DFT results

r2SCAN run on GaNaOSe [Pmc2_1] finished: pressure coefficient of the band gap dE_g/dP = 58.1 meV/GPa, calculated change in band gap per unit volumetric strain = -2.15 eV, calculated dE_g^dir/d ln V = -2.69 eV, hydrostatic bulk modulus = 37.0 GPa
r2SCAN run on AgCuIn2S4 [I-42m] finished: pressure coefficient of the band gap dE_g/dP = 37.8 meV/GPa, calculated change in band gap per unit volumetric strain = -2.53 eV, calculated dE_g^dir/d ln V = -2.53 eV, hydrostatic bulk modulus = 67.0 GPa
r2SCAN run on O8Se2VY [Aem2] finished: pressure coefficient of the band gap dE_g/dP = -14.8 meV/GPa, calculated change in band gap per unit volumetric strain = 0.80 eV, calculated dE_g^dir/d ln V = 0.67 eV, hydrostatic bulk modulus = 54.0 GPa
r2SCAN run on La4MnOSe6 [P6_3mc] finished: pressure coefficient of the band gap dE_g/dP = -36.9 meV/GPa, calculated change in band gap per unit volumetric strain = 2.49 eV, calculated dE_g^dir/d ln V = 2.33 eV, log-log slope of magnetic moment versus volume = 0.13, hydrostatic bulk modulus = 67.5 GPa
r2SCAN+U run on CaO2V [R-3m] finished: pressure coefficient of the band gap dE_g/dP = -13.3 meV/GPa, calculated change in band gap per unit volumetric strain = 1.97 eV, calculated dE_g^dir/d ln V = 1.91 eV, log-log slope of magnetic moment versus volume = 0.25, hydrostatic bulk modulus = 148 GPa
r2SCAN run on scandium sesquisulfide [R-3] finished: pressure coefficient of the band gap dE_g/dP = -21.4 meV/GPa, calculated change in band gap per unit volumetric strain = 1.43 eV, calculated dE_g^dir/d ln V = 1.48 eV, hydrostatic bulk modulus = 66.6 GPa
r2SCAN+rVV10 run on Ca6S5 [C2/m] finished: pressure coefficient of the band gap dE_g/dP = -19.8 meV/GPa, calculated change in band gap per unit volumetric strain = 1.06 eV, calculated dE_g^dir/d ln V = 1.15 eV, hydrostatic bulk modulus = 53.6 GPa
r2SCAN+rVV10 run on Ba6Se5Te [C2/m] finished: pressure coefficient of the band gap dE_g/dP = -45.3 meV/GPa, calculated change in band gap per unit volumetric strain = 1.76 eV, calculated dE_g^dir/d ln V = 2.00 eV, hydrostatic bulk modulus = 38.9 GPa
r2SCAN+U run on CoF6InNa [P-31c] finished: pressure coefficient of the band gap dE_g/dP = -0.2 meV/GPa, calculated change in band gap per unit volumetric strain = 0.01 eV, calculated dE_g^dir/d ln V = 0.26 eV, log-log slope of magnetic moment versus volume = 0.00, hydrostatic bulk modulus = 37.7 GPa
r2SCAN run on CoPS [Pca21] finished: pressure coefficient of the band gap dE_g/dP = 6.3 meV/GPa, calculated change in band gap per unit volumetric strain = -1.00 eV, calculated dE_g^dir/d ln V = -1.97 eV, hydrostatic bulk modulus = 159 GPa
r2SCAN+rVV10 run on Br6Hg3Se2Zr [P2_1/c] finished: pressure coefficient of the band gap dE_g/dP = -34.3 meV/GPa, calculated change in band gap per unit volumetric strain = 0.80 eV, hydrostatic bulk modulus = 23.3 GPa
r2SCAN run on LiMo2O8Sb [C2/c] finished: pressure coefficient of the band gap dE_g/dP = -16.7 meV/GPa, calculated change in band gap per unit volumetric strain = 1.09 eV, calculated dE_g^dir/d ln V = 1.11 eV, hydrostatic bulk modulus = 65.4 GPa
r2SCAN run on Ga2Ru [Fddd] finished: pressure coefficient of the band gap dE_g/dP = 2.4 meV/GPa, calculated change in band gap per unit volumetric strain = -0.42 eV, calculated dE_g^dir/d ln V = -1.91 eV, hydrostatic bulk modulus = 176 GPa
r2SCAN run on BiF3 [P-3c1] finished: pressure coefficient of the band gap dE_g/dP = 26.2 meV/GPa, calculated change in band gap per unit volumetric strain = -3.22 eV, calculated dE_g^dir/d ln V = -3.50 eV, hydrostatic bulk modulus = 123 GPa
r2SCAN+rVV10 run on Rb3TlO2 [Pmmn] finished: pressure coefficient of the band gap dE_g/dP = -25.6 meV/GPa, calculated change in band gap per unit volumetric strain = 0.45 eV, calculated dE_g^dir/d ln V = 1.04 eV, hydrostatic bulk modulus = 17.7 GPa
r2SCAN+U run on MgO8V4 [Cm] finished: pressure coefficient of the band gap dE_g/dP = -11.9 meV/GPa, calculated change in band gap per unit volumetric strain = 1.60 eV, calculated dE_g^dir/d ln V = 2.21 eV, log-log slope of magnetic moment versus volume = 0.21, hydrostatic bulk modulus = 134 GPa
r2SCAN run on vanadyl arsenate [Cc] finished: pressure coefficient of the band gap dE_g/dP = 1.4 meV/GPa, calculated change in band gap per unit volumetric strain = -0.06 eV, calculated dE_g^dir/d ln V = -1.07 eV, hydrostatic bulk modulus = 40.9 GPa
r2SCAN+rVV10 run on C10H10CdCl4N2 [C2/c] finished: pressure coefficient of the band gap dE_g/dP = 23.8 meV/GPa, calculated change in band gap per unit volumetric strain = -0.56 eV, calculated dE_g^dir/d ln V = -0.63 eV, hydrostatic bulk modulus = 23.6 GPa
r2SCAN+rVV10 run on MFM-300(V(IV)) (C16H6O10V2) finished: pressure coefficient of the band gap dE_g/dP = -31.9 meV/GPa, calculated change in band gap per unit volumetric strain = 1.37 eV, calculated dE_g^dir/d ln V = 1.19 eV, log-log slope of magnetic moment versus volume = 0.26, hydrostatic bulk modulus = 42.8 GPa
r2SCAN+U run on CeO9Ta3 [C2/m] finished: pressure coefficient of the band gap dE_g/dP = -28.5 meV/GPa, calculated change in band gap per unit volumetric strain = 5.71 eV, calculated dE_g^dir/d ln V = 5.48 eV, log-log slope of magnetic moment versus volume = 0.10, hydrostatic bulk modulus = 201 GPa
r2SCAN+U run on KMnF3 [Pnma] finished: pressure coefficient of the band gap dE_g/dP = 5.3 meV/GPa, calculated change in band gap per unit volumetric strain = -0.35 eV, calculated dE_g^dir/d ln V = -0.65 eV, log-log slope of magnetic moment versus volume = 0.06, hydrostatic bulk modulus = 66.6 GPa [experiment: KMnF3 (perovskite, Pm-3m): bulk modulus = 64.89 GPa (single crystal, 298 K, adiabatic, ultrasonic pulse)]
r2SCAN+rVV10 run on MgSb2Te4 [R-3m] finished: pressure coefficient of the band gap dE_g/dP = -132 meV/GPa, calculated change in band gap per unit volumetric strain = 4.09 eV, calculated dE_g^dir/d ln V = 4.09 eV, hydrostatic bulk modulus = 31.0 GPa
r2SCAN run on CaIrO6Zr [P-31c] finished: pressure coefficient of the band gap dE_g/dP = -10.1 meV/GPa, calculated change in band gap per unit volumetric strain = 0.93 eV, calculated dE_g^dir/d ln V = 0.89 eV, log-log slope of magnetic moment versus volume = 0.12, hydrostatic bulk modulus = 92.7 GPa
r2SCAN+rVV10 run on Cs2GdNaP2 [Ibam] finished: pressure coefficient of the band gap dE_g/dP = -28.6 meV/GPa, calculated change in band gap per unit volumetric strain = 0.70 eV, calculated dE_g^dir/d ln V = 0.32 eV, log-log slope of magnetic moment versus volume = 0.01, hydrostatic bulk modulus = 24.6 GPa